Simulation summary

| Compound | Symmetry | Case | Method | Remark | Result |
|---|---|---|---|---|---|
| single W adatom on the Mo_0.75Cr_0.25 top layer of Mo(110) | - | - | transition-state theory on RPBE with PBEsol's prefactor | not checked against measurements; the added element's arrangement is assumed | rate per path of hopping in the easiest direction (25 °C) 3.4e-07 s⁻¹; rate per path of hopping in the easiest direction (100 °C) 0.0020 s⁻¹; rate per path of hopping in the easiest direction (250 °C) 38 s⁻¹; rate per path of hopping in the easiest direction (400 °C) 8900 s⁻¹ |
| amorphous InGaO_x (In/Ga = 2/1) | - | O atom (bonded to 2 In and 2 Ga; 3.43 Å from the defect) at interstitial H (charge +1; as a hydroxyl; nearest metals Ga at 2.6 Å, In at 2.7 Å, In at 2.8 Å, In at 2.8 Å and Ga at 3.1 Å) | LAK on r2SCAN geometries | such values missed their lab check; a learned potential made the glass; the sign means little, as η is near 1 | quadrupole coupling C_Q of ¹⁷O 1.46 MHz |
| ordered Hf0.5Zr0.5O2 | Pc, no. 7 | F-La pair (F_O–La_Hf), polar orthorhombic phase, Hf and Zr in alternate (001) planes, charge +1, spin 1/2, on the O site with 1 Hf and 2 Zr at a mean 2.11 Å, about C1 symmetry, nucleus: Zr with 7 O at 2.01 to 2.35 Å, 2.11 Å from the atom with the most spin | HSE06 hybrid DFT | a lower, rearranged state exists | quadrupole coupling eQVzz/h of ⁹¹Zr -16.2 MHz; field-gradient asymmetry η 0.77; net spin on the atom (in its Voronoi cell) -0.012 electrons; net s spin on the atom (in its PAW sphere) -0.003 electrons; net d spin on the atom (in its PAW sphere) -0.009 electrons |
| reaction Ir(C2H4)2(acac)* → Ir(C2H4)(acac)* + C2H4* on Ir(111) precovered with 2.5 acac per nm² | - | 1.61 nm² cell, acac: acetylacetonate | rev-vdW-DF2 | this method missed its lab check on clean surfaces' barriers; the barrier may be far too high, as the path may not begin at the reactant's lowest pose | activation barrier from the adsorbed reactant 1.68 eV; energy of the transition state relative to the gas-phase reactant 0.78 eV |
| zinc-blende gallium(III) phosphide | - | S-vacancy pair (S_P–v_Ga), charge -1, spin 1/2, about Cs symmetry, nucleus: Ga with 4 P at 2.37 to 2.41 Å, 2.37 Å from the atom with the most spin, mean of 2 alike | DD-PBE0 on HSE06 geometries | - | net spin on the atom (in its Voronoi cell) 0.026 electrons |
| amorphous multicomponent oxide with In, Ga and Zn cations in a mole ratio of 2:2:1 | - | O atom (of a hydroxyl; neighbours In at 2.09 Å (which has 5 O), In at 2.28 Å (6 O); H at 0.977 Å; 0.98 Å from the defect) at interstitial H (charge +1; as a hydroxyl; nearest metals In at 2.4 Å, In at 2.6 Å, Ga at 2.7 Å, In at 3.1 Å and In at 3.3 Å) | r2SCAN with half a core hole | such values missed their lab check; a learned potential made the glass; includes a lasting rearrangement of the glass | shift of the onset of the O K-edge absorption (relative to the same atom without the defect) 1.47 eV; shift of the centroid of the O K-edge absorption (relative to the same atom without the defect) 1.53 eV |
| aqueous conversion of [Ti(H3SiO4)2(OH)3(H2O)]⁻ (octahedral, singlet, ligand bound by 2 O, protonated at O ×6) to [TiO(H3SiO4)2(OH)]⁻ (tetrahedral, singlet, ligand bound by 2 O, protonated at O ×6) | - | balanced by liquid water; ligand, in any protonation state: silicate | LC-ωPBE-D3(BJ)/SMD//B3LYP-D4 with no outer waters | not checked against measurements | standard Gibbs energy change at 25 °C -31.6 kJ/mol |
| monoclinic hafnium dioxide | - | Zr-Zr pair (Zr_Hf–Zr_Hf), charge 0, atom: O with 2 Zr at 2.15 to 2.25 Å and 2 Hf at 2.16 to 2.23 Å, 2.2 Å from the defect | r2SCAN ΔSCF | such values missed their lab check | core-level O 1s binding-energy shift (relative to the same site in the perfect crystal) -0.02 eV; core-level O 1s binding-energy shift (relative to the mean over O's sites in the perfect crystal) 0.22 eV; initial-state part of the O 1s shift (relative to the same site in the perfect crystal) 0.04 eV; final-state (screening) part of the O 1s shift (relative to the same site in the perfect crystal) -0.06 eV |
| free film of θ (C2/m) Al2O3 | - | Δμ_H2O = -1.0 eV relative to a free H2O molecule at 0 K, bulk and surface energies only | r2SCAN+rVV10 | this method missed its lab check; rough under about 2 nm | thickness below which it is more stable than the α (corundum, R-3c) phase (at that phase's density) 1.1 nm |
| SiO2 on the polar faces of GaN | - | N vacancy with added F (charge +2; 1.4 Å into the GaN from the interface at the Ga face (0001) of GaN; nearest its centre are F at 0.0 Å, Ga at 2.1 Å and Ga at 2.1 Å) in a stack | PBEsol on HSE06 geometries | atoms' shifts narrowly missed their lab check; one small model of the interface | initial-state Ga 2p binding-energy shift caused by the defect (one atom 2.1 Å from the defect's centre, the lower in value of 2 sorts there) 1.27 eV; initial-state Ga 2p binding-energy shift caused by the defect (one atom 2.1 Å from the defect's centre, the higher in value of 2 sorts there) 1.34 eV; initial-state Ga 2p binding-energy shift caused by the defect (one atom 2.3 Å from the defect's centre) 1.58 eV; initial-state Ga 2p binding-energy shift caused by the defect (one atom 2.8 Å from the defect's centre) 1.30 eV; initial-state O 1s binding-energy shift caused by the defect (one atom 2.9 Å from the defect's centre) 1.36 eV; initial-state O 1s binding-energy shift caused by the defect (one atom 3.0 Å from the defect's centre) 1.36 eV |
| hydroxylated monoclinic ZrO2(-111) surface (4.5 bridging OH/nm²) | - | Cl atom (in C10H10ClHf; bonded to Hf; accepting an H bond from O) of reacted HfCp2Cl2 (split into C10H10ClHf (on O) and Cl (on Zr)), at a coverage of 0.75/nm² | HSE06 ΔSCF on r2SCAN+rVV10 geometries | its lab check passed, but had no case like this; other products may be lower | core-level Cl 2p3/2 binding energy (from the vacuum level of the adsorbate-free surface, calibrated to one measured line) 203.73 eV |
| vitreous GeSe | - | reaction Ge-Se + HF → Ge-F + H-Se of one molecule with one Ge-Se bond, one selected typical bond of 2.37 Å, first shell of 2 Se and 2 Ge around the attacked Ge and 2 Ge around the departing Se, whose bond angle is 107° | transition-state theory on r2SCAN+rVV10 | not checked against measurements; a learned potential made the glass; other bonds change too; may be several orders of magnitude too high; no tunnelling or back reaction | log10 of the rate constant in s⁻¹ (once the molecule is beside the bond, 25 °C) 0.1; log10 of the rate per bond in s⁻¹ (in equilibrium with the gas at 1 bar, 25 °C) -11.7 |
| cristobalite-like germanium diselenide | I-42d, no. 122 | Be atom occupying a Ge lattice site (Be_Ge) | r2SCAN+rVV10 | - | unpaired electrons (charge 0) 0.0; unpaired electrons (charge -1) 1; unpaired electrons (charge -2) 0.0 |
| C-type yttrium(III) oxide | - | Al-vacancy pair (Al_Y–v_O), charge +1, spin 1/2, on the Y site with 6 O at a mean 2.28 Å, about C1 symmetry, nucleus: Y with 5 O at 2.20 to 2.39 Å, 4.04 Å from the atom with the most spin | DD-PBE0 on HSE06 geometries | hardly checked against measurements for such a metal; the orbital term is left out, and may be large; the isotropic part lacks core polarization | isotropic ⁸⁹Y hyperfine coupling a -63.8 MHz; axial ⁸⁹Y hyperfine coupling b (A∥ = a + 2b) -5.42 MHz |
| amorphous multicomponent oxide with In, Ga and Zn cations in a mole ratio of 2:1:1 | - | H atom (neighbours Ga at 1.70 Å (which has 4 O), In at 2.04 Å (2 O); nearest O at 2.54 and 2.68 Å) at an O vacancy holding one H (charge 0; as H on metal; the missing O was bonded to 1 In, 1 Ga and 1 Zn; nearest metals Ga at 1.7 Å, Zn at 1.9 Å, In at 2.5 Å, In at 3.7 Å and In at 3.9 Å) | HSE06 on r2SCAN geometries | not checked against measurements; a learned potential made the glass; it may ionize in a larger cell; this form is never the stable one in HSE06 | isotropic ¹H hyperfine coupling 72 MHz; principal ¹H hyperfine value (smallest in size) 66.0 MHz; principal ¹H hyperfine value (middle in size) 68.1 MHz; principal ¹H hyperfine value (largest in size) 82.0 MHz |
| gaseous Ru(CO)3(NMe3) | - | name: tricarbonyl(trimethylamine)ruthenium | binary-encounter-Bethe (BEB) theory on G0W0 levels//ωB97X-D3(BJ) | not checked against measurements | electron-impact ionization rate coefficient (Maxwellian electrons, kT = 2 eV) 1.4e-15 m³/s; electron-impact ionization rate coefficient (Maxwellian electrons, kT = 3 eV) 8e-15 m³/s; electron-impact ionization rate coefficient (Maxwellian electrons, kT = 5 eV) 4.1e-14 m³/s; electron-impact ionization rate coefficient (Maxwellian electrons, kT = 10 eV) 1.9e-13 m³/s |
| tetragonal polymorph of ZrO2 (P42/nmc) with 6.25% of its cation sites taken by Ge and 6.25% by Sn | - | relaxed lattice parameters and positions (zero stress), one Zr28Ge2Sn2O64 SQS, no configurational averaging | r2SCAN meta-GGA | the same calculation in r2SCAN+rVV10 missed its lab check; the cell is held, and may deform if free; functionals disagree widely | mean static permittivity (at fixed strain) 49.9; lowest principal static permittivity (at fixed strain) 17.7; middle principal static permittivity (at fixed strain) 65.1; highest principal static permittivity (at fixed strain) 66.9 |
| aqueous cleavage of the Si-O bond in SiF3-OH by H2O with help from H3PO4 | - | associative pathway, 3 additional explicit waters, etchant concentration 1 mol/L | PBE0-D3(BJ)/SMD//B3LYP-D4 | this method missed its lab check; the change with temperature is unreliable | log10 of the Eyring rate per bond in s⁻¹ (80 °C, 1 mol/L of etchant) 5.7; log10 of the Eyring rate per bond in s⁻¹ (160 °C, 1 mol/L of etchant) 5.1 |
| initially bare Al(111), then modified (added Br: 3.6 per nm²) | - | recoil ejection of Br from the surface, kick along the outward normal to the Br atom, which has 1 Br-Al bond to the surface and is outermost, 0.83 nm² cell at 0 K | r2SCAN molecular dynamics | this method missed its lab check on differences between elements' cohesive energies | threshold recoil energy (at which the Br leaves as BrAl) 3.48 eV |
| initially bare Si(100), with buckled dimers (p(2×2)), after adsorbing 6.8 S per nm² | - | removal of one surface atom as Si(g), 1.18 nm² cell | RPBE//r2SCAN+rVV10 | not checked against measurements; a rebuilt layer, which a real surface needn't reach; an upper bound | removal energy (at the easiest site found, with any ligands taken from the surface) 5.23 eV |
| 2H-aluminum nitride | - | Zr-H pair (Zr_Al–H_i), charge -1, spin 1/2, about Cs symmetry, nucleus: Al with 4 N at 1.81 to 1.90 Å, 3.23 Å from the atom with the most spin, mean of 2 alike | HSE06 hybrid DFT | the sign means little, as η is near 1 | quadrupole coupling eQVzz/h of ²⁷Al 3.78 MHz; field-gradient asymmetry η 0.93 |
| silicon carbide (SiC) | P6_3mc, no. 186 | interstitial O atom at the Si-type core of the Frank partial of vacancy character, 4H polytype, b = 1/4[0001], ξ along ⟨11-20⟩, faulted (0001) plane, lowest-energy core among those searched, 12.3 Å line length per defect | HSE06 on r2SCAN geometries | the same calculation in r2SCAN missed its lab check in Si; the clean core has a lower form, which was corrected for | binding energy to the dislocation (positive if they attract, charge 0) 5.58 eV |
| hydroxylated α-cristobalite SiO2(101) (single silanols, 4.9 OH/nm²) | - | reaction O-SiMe(NMe2)2* + NH3 → O-SiMe(NH2)(NMe2)* + HNMe2 (co-reactant's ligand exchange; following O-H* + SiMe(NMe2)3 → O-SiMe(NMe2)2* + HNMe2; the grafted Si is bonded to one O of the surface), lateral cell size 1.63 nm² | r2SCAN+rVV10 | - | length of the new Si-N bond in the product 1.74 Å; length of the new H-O bond in the product 0.98 Å |
| melt-quenched amorphous InGaZnO4 (quench rate 3 K/ps) | - | mean spectrum of 8 random O atoms, undefected host, quenched structure no. 5, broadening width 1 eV, energies corrected to reproduce the experimental peak in ZnO | r2SCAN with half a core hole | not checked against measurements; a learned potential made the glass | peak cross-section of the O K-edge absorption (1st of 2 peaks) 0.93 Mb; peak cross-section of the O K-edge absorption (2nd of 2 peaks) 0.93 Mb |